First-principles data

- 180° domain wall on (10-10) in R3c LiTaO3, X DW, -1% biaxial strain ⊥ Ps: r2SCAN+rVV10 (remark: not checked against measurements) change in polarization across the wall 126.5 μC/cm², expansion across the wall 1 pm, largest Bloch-like polar displacement in the wall 0.000 Å
- 180° domain wall on (10-10) in R3c LiNbO3, X DW, -2% biaxial strain ⊥ Ps: r2SCAN+rVV10 (remark: not checked against measurements) change in polarization across the wall 174.6 μC/cm², expansion across the wall 1 pm, largest Bloch-like polar displacement in the wall 0.000 Å
- 180-degree domain wall lying in (010) in ferroelectric Pca21 HfO2, wall model: tetragonal pattern reversed, polar layers in register (local Pbca symmetry), ε_biaxial = -3% across the polar axis: DFT (r2SCAN) (remark: not checked against measurements) change in polarization across the wall (with oxygen crossing the cation plane) 133.9 μC/cm²
- 180-degree domain wall lying in (110) in ferroelectric Pca21 Hf0.5Zr0.5O2, a twin that exchanges a and b, by the operation (b,-a,-c), cations ordered in planes that alternate along c: r2SCAN+rVV10 (remark: not checked against measurements) change in polarization across the wall (with oxygen staying in its cation tetrahedron) 107.8 μC/cm², expansion across the wall 8 pm
- the 180° domain wall on (010) in polar orthorhombic (Pca21) ZrO2, with the tetragonal pattern reversed and the polar layers shifted by half a cell, strained across the polar axis by 0% along a and +3% along b: r2SCAN+rVV10 (remark: not checked against measurements) change in polarization across the wall (with oxygen staying in its cation tetrahedron) 97.5 μC/cm², expansion across the wall 5 pm
- (10-10)-plane 180° domain wall of wz-AgI, IDB* zigzag inversion domain boundary, -3% biaxial strain perpendicular to the c axis: DFT (r2SCAN) (remark: not checked against measurements) change in polarization across the wall 48.8 μC/cm²
- the 180° domain wall on (10-10) in wurtzite CdSe, the zigzag inversion boundary IDB*, at -3% biaxial strain across the polar axis: r2SCAN+rVV10 (remark: not checked against measurements) change in polarization across the wall 108.8 μC/cm²
- (11-20)-plane 180° domain wall of wz-CuBr, armchair boundary between domains of opposite polarity: r2SCAN+rVV10 (remark: not checked against measurements) change in polarization across the wall 60.5 μC/cm²